First-principles data

| compound | space group | system | functional | remark | result |
|---|---|---|---|---|---|
| Ba$_{2}$ScNbO$_{6}$ | Amm2 | - | DFT-HSE06 | - | calculated smallest direct gap 2.802 eV |
| In3Ga4AlP8 | Pm | +4.5% shear strain between [100] and [010] | DFT-PBEsol | - | hole mass (harmonic mean over directions) 0.199 m_e; energy relative to the unstrained cell 4.014 meV/atom; shear stress 1.294 GPa |
| In$_{4}$Al$_{2}$P$_{5}$As | P3m1 | - | SevenNet-0+D3(BJ) (machine-learned potential) | - | shear modulus (Hill average) 26.52 GPa; Young's modulus (Hill average) 70.61 GPa; elastic constant C11 108.3 GPa; elastic constant C12 52.34 GPa; elastic constant C13 47.67 GPa; elastic constant C33 115.5 GPa |
| Sn5Se4Te | I4/mmm | - | TPSS | - | formation energy -0.44 eV/atom |
| CuFeBr2I2 | P1 | -1% biaxial strain in the (010) plane | SCAN0 | - | magnetic moment 0.00 μB/atom |
| PbH$_{3}$BrClF | Pnma | pressurized to 2 GPa | rVV10 | - | hole mass (harmonic mean over directions) 1.079 m_e |
| Rb$_{4}$HfO$_{4}$ | I$\bar{4}$2m | - | DFT-r2SCAN | - | volume 29.0 Å³/atom |
| GeSc$_{2}$Te$_{4}$ | I$\bar{4}$ | - | DFT-PBEsol | - | electron effective mass 0.74 m_e |
| Cd$_{4}$Ag$_{4}$Bi$_{3}$Sb | I4mm | - | DFT-PBEsol | - | volume 23.2 Å³/atom |
| Ta$_{2}$Ni$_{2}$AlIn | P$\bar{4}$m2 | - | PBEsol+DMFT | - | largest lasting moment of a d shell in the paramagnet 0.025 μB; largest instantaneous moment of a d shell 1.046 μB |
| Ga$_{4}$AlAs$_{5}$ | I$\bar{4}$ | +1.5% equibiaxial strain in (001) | MACE-MPA-0 (machine-learned potential) | - | energy relative to the unstrained cell 2.793 meV/atom; mean in-plane stress, positive in tension 1.240 GPa |
| Ta$_{2}$Mo$_{5}$ | I4/mmm | - | DFT-r2SCAN | - | elastic constant C33 440.0 GPa; elastic constant C44 90.51 GPa; Poisson's ratio (Hill average) 0.314; longitudinal speed of sound in a polycrystal 5.686 km/s; transverse speed of sound in a polycrystal 2.961 km/s; elastic Debye temperature 389.7 K |
| CsCl-type cobalt monosilicide | - | +0.8% strain applied along the [001] axis | DFT-r2SCAN | doubtful: the average over energy may be far from the value at the Fermi level itself, and can even change the other way | density of states within about 0.2 eV of the Fermi level 0.510 states/eV per atom |
| Sr4Li3AgTe4F4 | I-42m | -3% uniaxial strain along [110] | MACE-MPA-0 (machine-learned potential) | - | volume 22.5 Å³/atom |
| In2SnGeGa2Se6 | Amm2 | +0.75% biaxial strain in the (001) plane | DFT-PBEsol | - | density of states within about 0.4 eV of the Fermi level 0.390 states/eV per atom; energy relative to the unstrained cell 0.960 meV/atom; mean in-plane stress, positive in tension 0.784 GPa |
| CaCu$_{2}$Ga | R$\bar{3}$m | - | DFT-r2SCAN | - | lattice constant a 4.198 Å; lattice constant c 14.88 Å; density 5.197 g/cm³; mean distance to the nearest neighbour 2.552 Å |
| MgSnN$_{2}$O$_{8}$ | C2/m | - | DFT-HSE06 | - | mean distance from the N site to its 4 nearest neighbours 1.369 Å |
| CaCoNiSn$_{2}$ | I$\bar{4}$m2 | - | DFT-r2SCAN | - | bulk modulus 75 GPa |
| Cs$_{6}$RbKAg$_{4}$P$_{4}$ | Cm | - | PET-OMAD-S (machine-learned potential) | - | formation energy -0.32 eV/atom |
| NbRh$_{2}$Co | P4/mmm | - | SevenNet-0 (machine-learned potential) | - | lowest optical phonon at the zone centre (negative if imaginary) 99.38 cm⁻¹ |
| CaSn3 | Pm-3m | - | DFT-PBEsol | - | bulk modulus 51 GPa |
| Ba$_{4}$SnGe$_{3}$O$_{12}$ | P1 | +1% equibiaxial strain in (001) | PET-OMAD-S (machine-learned potential) | - | volume 17.3 Å³/atom |
| PMCA silver zinc tin sulfide | - | P$\bar{4}$2m ordered phase, 67% dissimilar pairs | DFT-r2SCAN | - | energy relative to the P-42c order 7.611 meV/atom |
| Y$_{2}$WMoSi$_{2}$C | Cm | -1% strain applied along the [001] axis | DFT-HSE06 | - | density of states within about 0.2 eV of the Fermi level 0.147 states/eV per atom |
| SiSe2 | P-3m1 | +0.75% biaxial strain in the (0001) plane | M06-SX | - | electron effective mass 0.31 m_e |
| Mo$_{3}$Pt$_{12}$Al | P4/mmm | at the lattice parameters of Cr$_{3}$Pt$_{12}$Al | OFR2 | - | calculated band gap 0.00 eV |
| Sc$_{2}$GeO$_{5}$ | C2/c | +2% strain applied along the [010] axis | DFT-r2SCAN | - | electron effective mass 0.89 m_e |
| TiBi$_{4}$ | Ibam | - | DFT (LDA) | - | volume 27.4 Å³/atom |
| rutile-type tantalum dioxide | - | +2.25% strain applied along the [100] axis | WC | - | density of states within about 0.2 eV of the Fermi level 0.379 states/eV per atom |
| B11 TiAu | P4/nmm | +3% equibiaxial strain in (110) | HSE12 | - | density of states within about 0.2 eV of the Fermi level 0.356 states/eV per atom; mean Fermi velocity 6.474 10⁵ m/s |
| C$_{9}$H$_{6}$FNO$_{3}$Te | P$\bar{1}$ | - | rVV10 | - | formation energy -0.20 eV/atom |
| Zr$_{3}$MoC$_{4}$ | I4/mmm | - | RPA@r²SCAN | - | formation energy -0.72 eV/atom |